- ordered PbS0.25Se0.25Te0.5 (Pmm2): LDA (VWN) hole mass (harmonic mean over directions) 0.114 m_e
- Ge2Bi2Te5 (Cm): GLLB-SC hole mass (harmonic mean over directions) 0.152 m_e
- β-carborundum, +1.2% strain applied along the [001] axis: LDA hole mass (harmonic mean over directions) 0.535 m_e; vs experimental value: unstrained SiC (3C, F-43m): hole mass = 0.45 m_e
- CdSn3O4, sheet, -1% uniaxial strain in its plane, at right angles to a shortest lattice vector: LDA (remark: doubtful) hole mass (harmonic mean over directions) 3.304 m_e
- Sc2TaNbO8 (C2): LAK (remark: doubtful) hole mass (harmonic mean over directions) 2.430 m_e
- baddeleyite-type TiO2 (P21/c), -1.5% biaxial strain in the (010) plane, other dimensions held: revPBE hole mass (harmonic mean over directions) 1.349 m_e; vs experimental value: unstrained TiO2 (anatase, I41/amd): hole mass = 0.8 m_e (298 K)
- aurous bromide, 2D slab: PBE hole mass (harmonic mean over directions) 0.546 m_e, mean in-plane Young's modulus of the sheet 7.56 N/m
- ordered Al0.25Ga0.75P (P-43m), biaxial ε∥ = +1.2%, (001) plane: r2SCAN hole mass (harmonic mean over directions) 0.256 m_e, energy relative to the unstrained cell 2.614 meV/atom, mean in-plane stress, positive in tension 1.697 GPa
- SnZnO2 (P4mm), under 1.5 GPa: GLLB-SC (remark: doubtful) hole mass (harmonic mean over directions) 0.697 m_e
- Na3LiAl4O8 (C2), on the lattice of LiCu3Al4O8: r2SCAN hole mass (harmonic mean over directions) 2.441 m_e
- ordered Al0.5In0.5GaO3 (R3): optB88-vdW (remark: doubtful) hole mass (harmonic mean over directions) 1.637 m_e
- MgZn7O8 (Pm), -1% uniaxial strain along [001]: PBE hole mass (harmonic mean over directions) 0.554 m_e, energy relative to the unstrained cell 0.428 meV/atom, uniaxial stress, positive in tension -1.166 GPa
- CaLa2TiO6 (P21/c), +1.5% strain applied along the [010] axis: r2SCAN (remark: doubtful) hole mass (harmonic mean over directions) 2.829 m_e
- Ge3Si3N8 (R-3m): PBE hole mass (harmonic mean over directions) 0.654 m_e
- InGa4AlAs6 (P3m1): r2SCAN hole mass (harmonic mean over directions) 0.176 m_e
- MgMnSe2 (I41/amd): PBEsol (remark: doubtful) hole mass (harmonic mean over directions) 0.551 m_e